We ran r²SCAN+rVV10 on LaCd(110) on Mg(0001), fit 2 and found that its work of separation per unit area is 1.45 J m⁻², its minimum interfacial distance is 2.95 Å and its ΔΦ (film relative to the substrate) is -0.645 eV.
When InPO₄(011) on hexagonal GaN(112̄0) is calculated with r²SCAN+rVV10, the work of separation per unit area is 1.11 J m⁻², the minimum interfacial distance is 1.93 Å and the interface dipole potential step ΔV is 0.471 eV.